Computed values

La$_{3}$Si$_{2}$ [P4/mbm, No. 127], (110) surface plane, terminated by half a plane of La over La by r2SCAN => work function Φ 2.60 eV
Sc$_{4}$AgAl$_{3}$ [Pmmm, No. 47], (011) surface plane, terminated by Sc (out of ScAg) over ScAl by r2SCAN => work function Φ 3.31 eV
CoGeS [P2$_{1}$/c, No. 14], (001) surface plane, terminated by Ge over S by r2SCAN => work function Φ 4.96 eV
Zr$_{3}$Al$_{2}$ [P4$_{2}$/mnm, No. 136], (100) surface plane, terminated by 2 Zr over 2 Al by r2SCAN => work function Φ 3.50 eV